Computed values

sapphire (Al$_2$O$_3$), Y$_\text{Al}$-Mg$_\text{Al}$ pair, defect charge +2, electron spin 3/2, point symmetry ~C1 | DD-PBE0 on HSE06 geometries | net spin on all the Al atoms -0.06 electrons | net spin on all the Mg atoms 0.00 electrons | net spin on all the O atoms 3.05 electrons | net spin on all the Y atoms 0.01 electrons
AlN, O$_\text{N}$-O$_\text{N}$ pair, defect charge -1, electron spin 1/2, point symmetry ~C1 | HSE06 (remark: this charge is never the stable one) | net spin on all the Al atoms 0.68 electrons | net spin on all the N atoms 0.29 electrons | net spin on all the O atoms 0.03 electrons